We ran r2SCAN meta-GGA on CsAlO2 (Fd-3m) and found that its ΔE_hull is 0.0 meV atom⁻¹, its cohesive energy is 5.26 eV per atom and its crystal density is 4.75 g/cm³.

We ran r2SCAN meta-GGA on Ba2Ru7O18 (P-1) and found that its root-mean-square displacement of Ba along one axis at 298 K is 0.090 angstrom, its root-mean-square displacement of Ru along one axis at 298 K is 0.056 angstrom and its root-mean-square displacement of O along one axis at 298 K is 0.076 angstrom.

We ran r2SCAN+rVV10 on S3 V1 (P21/m) and found that its root-mean-square displacement of V along one axis at 0 K is 0.041 angstrom and its root-mean-square displacement of S along one axis at 0 K is 0.052 angstrom.

When Ge1 Hf1 Pt1 (Pnma) is calculated with r2SCAN + spin-orbit coupling (remark: The undoped crystal's own electrons and holes change the coefficient by 10 μV/K or more up to 10²⁰ per cm³ at 300 K, up to 10²¹ at 600 K and up to 10²¹ at 900 K, and the second set's often at heavier doping and lower temperature too. Those values, of which some even have their sign reversed, hang on the overlap, and on giving electrons and holes the same relaxation time. HSE06 gives these bands no gap), the S (undoped, 300 K) is -18 uV/K, the S (undoped, 600 K) is -18 uV/K and the S (undoped, 900 K) is -23 uV/K.